Simulation summary

## SrFeGa4 [Pmma], Al replacing Ga (Al(Ga)) (4-fold site), 1/16 substitution
HSE03 results
density of states within about 0.4 eV of the Fermi level: 0.318 states/eV per atom
spin polarisation near the Fermi level: -21.73 %
largest spin moment on one atom: 2.538 μB

## Hf3Te [P1]
r2SCAN results
density of states within about 0.4 eV of the Fermi level: 0.602 states/eV per atom

## Zr3GeSi [Cmmm]
TPSS results
density of states within about 0.4 eV of the Fermi level: 0.723 states/eV per atom

## Ca2Pt4CuGe3 [P-4m2], neutral Pt vacancy (V(Pt)) (site 2 of 3), calculated in a cell of 30 atoms
optB88-vdW results
density of states within about 0.4 eV of the Fermi level: 0.449 states/eV per atom

## YAlSn2 [P4/mmm]
PBEsol results
density of states within about 0.4 eV of the Fermi level: 0.460 states/eV per atom

## Pt2Mg3 [C2/m]
HSE06 results
density of states within about 0.4 eV of the Fermi level: 0.319 states/eV per atom

## AuNi5Te8 [I-4m2], Pt replacing Ni (Pt(Ni)) (4-fold site), 1/10 substitution
LDA results
density of states within about 0.4 eV of the Fermi level: 0.606 states/eV per atom

## SrRhGeSi2 [I4mm], As substituting for Si, 1 in 10
HSE06 results
density of states within about 0.4 eV of the Fermi level: 0.287 states/eV per atom